Calculated properties

Crystal, Space group, System, Method, Remark, Result
hafnium oxide (HfO2), "Pca21, orthorhombic", "point defect Ti_Hf, net spin 0 μB at charge 0 and 1 μB at charge -1", HISS + one-dimensional multiphonon theory with HSE06 coupling, "depends on where the coupling is taken; such values missed their lab check badly, and real capture can be far faster", direct multiphonon capture cross-section at 300 K (electron capture at charge 0) 2.4e-20 cm²
β-gallium oxide, "C2/m, monoclinic", "point defect Pt_Ga, on the Ga site with 6 O neighbours at a mean 2.00 Å, net spin 0 μB at charge +1 and 1 μB at charge 0", r2SCAN + one-dimensional multiphonon theory with HSE06 coupling, "the host also self-traps holes; such values missed their lab check badly, and real capture can be far faster", direct multiphonon capture cross-section at 300 K (hole capture at charge 0) 2.1e-19 cm²
beta-silicon nitride, -, "point defect Ir_Si, net spin 1 μB at charge -2 and 0 μB at charge -3, in a metastable form at charge -2", r2SCAN + one-dimensional multiphonon theory with HSE06 coupling, "the spin is unsure; one vibration describes it poorly; the repulsion is overstated; depends on where the coupling is taken; such values missed their lab check badly, and real capture can be far faster", direct multiphonon capture cross-section at 300 K (electron capture at charge -2) 1.4e-19 cm²
low quartz (silica), -, "V_O–Hf_Si pair, net spin 0 μB at charge 0 and 1 μB at charge -1", DD-r2SCAN + one-dimensional multiphonon theory with HSE06 coupling, "the same atoms are lower as another defect; from an extrapolated curve; such values missed their lab check badly, and real capture can be far faster", direct multiphonon capture cross-section at 300 K (electron capture at charge 0) 6.7e-16 cm²
InGaZnO4, P2/m, "Pt on Ga's site, with its cations ordered, net spin 1 μB at charge +2 and 0 μB at charge +1", HSE06 + one-dimensional multiphonon theory, "such values missed their lab check badly, and real capture can be far faster", direct multiphonon capture cross-section at 300 K (hole capture at charge +1) 1.2e-19 cm²; direct multiphonon capture cross-section at 150 K (hole capture at charge +1) 5.7e-21 cm²; direct multiphonon capture cross-section at 450 K (hole capture at charge +1) 5.1e-19 cm²; direct multiphonon capture coefficient at 300 K (hole capture at charge +1) 9.9e-13 cm³/s; activation energy of the capture cross-section near 300 K (hole capture at charge +1) 0.10 eV
diamond cubic silicon, "Fd-3m, cubic", "H_i–Pt_Si pair, net spin 1 μB at charge 0 and 0 μB at charge -1", DD-r2SCAN + one-dimensional multiphonon theory with HSE06 coupling, "the spin is unsure; from an extrapolated curve; other routes probably dominate; such values missed their lab check badly, and real capture can be far faster", direct multiphonon capture cross-section at 300 K (hole capture at charge -1) 5.8e-23 cm²
wurtzite GaN, P63mc, "interstitial Mo, net spin 0 μB at charge +4 and 1 μB at charge +3, in a metastable form at charge +3", HSE06 + one-dimensional multiphonon theory, "from an extrapolated curve; other routes probably dominate; such values missed their lab check badly, and real capture can be far faster", direct multiphonon capture cross-section at 300 K (electron capture at charge +4) 1.5e-18 cm²; direct multiphonon capture cross-section at 150 K (electron capture at charge +4) 2.7e-19 cm²; direct multiphonon capture cross-section at 450 K (electron capture at charge +4) 7.3e-18 cm²; direct multiphonon capture coefficient at 300 K (electron capture at charge +4) 4e-11 cm³/s; activation energy of the capture cross-section near 300 K (electron capture at charge +4) 0.09 eV
4H-silicon carbide, "P63mc, hexagonal", "point defect Au_Si, on the hexagonal site of Si, net spin 1 μB at charge -2 and 0 μB at charge -3", r2SCAN + one-dimensional multiphonon theory with HSE06 coupling, "such values missed their lab check badly, and real capture can be far faster", direct multiphonon capture cross-section at 300 K (electron capture at charge -2) 5.2e-19 cm²
diamond-cubic Ge, Fd-3m, "Os on Ge's site, net spin 0 μB at charge 0 and 1 μB at charge -1", HISS + one-dimensional multiphonon theory with HSE06 coupling, "from an extrapolated curve; such values missed their lab check badly, and real capture can be far faster", direct multiphonon capture cross-section at 300 K (electron capture at charge 0) 1.7e-14 cm²
zinc-blende SiGe, F-43m, "Sb on Si's site next to a vacancy of Ge, an ordered alloy, net spin 1 μB at charge 0 and 0 μB at charge -1", DD-r2SCAN + one-dimensional multiphonon theory with HSE06 coupling, "the same atoms are lower as another defect; may be a broken-symmetry spin state; it has rearranged away from the named sites; a lower electronic state was found; the carrier changes its orbital on the way; a real capture probably passes through an excited state; one vibration describes it poorly; from an extrapolated curve; such values missed their lab check badly, and real capture can be far faster", direct multiphonon capture cross-section at 300 K (electron capture at charge 0) 9.4e-20 cm²
bixbyite indium oxide, "Ia-3, cubic", "point defect V_In, on the In site with 6 O neighbours at a mean 2.18 Å, net spin 1 μB at charge -2 and 0 μB at charge -3, in a metastable form at charge -2", HSE06 + one-dimensional multiphonon theory, "one charge is never the lowest (negative U); the carrier changes its orbital on the way; the host also self-traps holes; from an extrapolated curve; other routes probably dominate; such values missed their lab check badly, and real capture can be far faster", direct multiphonon capture cross-section at 300 K (hole capture at charge -3) 6.1e-15 cm²; direct multiphonon capture cross-section at 150 K (hole capture at charge -3) 3.7e-15 cm²; direct multiphonon capture cross-section at 450 K (hole capture at charge -3) 1.1e-14 cm²; direct multiphonon capture coefficient at 300 K (hole capture at charge -3) 3.2e-08 cm³/s; activation energy of the capture cross-section near 300 K (hole capture at charge -3) 0.03 eV
alpha-alumina, "R-3c, rhombohedral", "point defect Fe_Al, net spin 2 μB at charge +1 and 3 μB at charge 0, in a metastable form at charge 0", r2SCAN + one-dimensional multiphonon theory with HSE06 coupling, "a lower electronic state was found; such values missed their lab check badly, and real capture can be far faster", direct multiphonon capture cross-section at 300 K (hole capture at charge 0) 7.9e-18 cm²
zinc-blende GaAs, F-43m, "Ru on Ga's site, net spin 0 μB at charge +1 and 1 μB at charge 0", r2SCAN + one-dimensional multiphonon theory with HSE06 coupling, "other routes probably dominate; such values missed their lab check badly, and real capture can be far faster", direct multiphonon capture cross-section at 300 K (hole capture at charge 0) 5.5e-18 cm²